Computed values

C22H24Er2O16 in P-1, No. 2; r2SCAN+rVV10; monolayer thickness t (top to bottom atomic plane): 12.48 Å; interlayer spacing in the crystal: 9.24 Å; distance of closest approach between atoms of different layers: 1.64 Å
YBiOSe2 in P4/nmm, No. 129; r2SCAN+rVV10; monolayer thickness t (top to bottom atomic plane): 11.90 Å; single-layer strain on separation from the parent crystal: -0.4 %; interlayer spacing in the crystal: 14.66 Å; distance of closest approach between atoms of different layers: 3.50 Å
C5H3ClCuN2O2 in Pc, No. 7; r2SCAN+rVV10; monolayer thickness t (top to bottom atomic plane): 9.78 Å; interlayer spacing in the crystal: 10.37 Å; distance of closest approach between atoms of different layers: 2.27 Å
PaSe2S in P21/m, No. 11; r2SCAN+rVV10; monolayer thickness t (top to bottom atomic plane): 6.01 Å; interlayer spacing in the crystal: 9.08 Å; distance of closest approach between atoms of different layers: 3.91 Å
TiOS in P21/m; r2SCAN+rVV10; monolayer thickness t (top to bottom atomic plane): 2.96 Å; single-layer strain on separation from the parent crystal: 0.0 %; interlayer spacing in the crystal: 5.59 Å; distance of closest approach between atoms of different layers: 3.29 Å
TiTaSe4 in P2/m, No. 10; r2SCAN+rVV10; monolayer thickness t (top to bottom atomic plane): 3.19 Å; single-layer strain on separation from the parent crystal: 0.0 %; interlayer spacing in the crystal: 6.36 Å; distance of closest approach between atoms of different layers: 3.76 Å
Ba2IrGe in R3m, No. 160; r2SCAN+rVV10; monolayer thickness t (top to bottom atomic plane): 4.11 Å; single-layer strain on separation from the parent crystal: 1.6 %; interlayer spacing in the crystal: 8.91 Å; distance of closest approach between atoms of different layers: 5.21 Å
C10H8N6Se2Zn in Cmce, No. 64; r2SCAN+rVV10; monolayer thickness t (top to bottom atomic plane): 8.34 Å; interlayer spacing in the crystal: 7.83 Å; distance of closest approach between atoms of different layers: 2.94 Å
Ca5O4(OH)2 in P-3m1, No. 164; r2SCAN+rVV10; monolayer thickness t (top to bottom atomic plane): 15.28 Å; single-layer strain on separation from the parent crystal: 0.2 %; interlayer spacing in the crystal: 16.14 Å; distance of closest approach between atoms of different layers: 2.14 Å
Bi2TeS2 in R-3m, No. 166; r2SCAN+rVV10; monolayer thickness t (top to bottom atomic plane): 7.05 Å; single-layer strain on separation from the parent crystal: -0.5 %; interlayer spacing in the crystal: 9.67 Å; distance of closest approach between atoms of different layers: 3.59 Å
Ge2Te3 in R-3m; r2SCAN+rVV10; monolayer thickness t (top to bottom atomic plane): 6.88 Å; single-layer strain on separation from the parent crystal: -0.3 %; interlayer spacing in the crystal: 10.09 Å; distance of closest approach between atoms of different layers: 3.93 Å
BiSn3Se6 in P21/m, No. 11; r2SCAN+rVV10; monolayer thickness t (top to bottom atomic plane): 11.32 Å; interlayer spacing in the crystal: 10.11 Å; distance of closest approach between atoms of different layers: 3.35 Å